Calculated properties

Calculations on MoO2Cl2 bound to hydroxylated monoclinic HfO2(001), areal density of bridging OH 7.6/nm² (coverage 0.95 × 10¹⁴ cm⁻², molecular state) with HSE06-D3//r2SCAN+rVV10 (remark: not checked against measurements) yield an Ead (negative values indicate attraction to the surface) of -2.22 eV.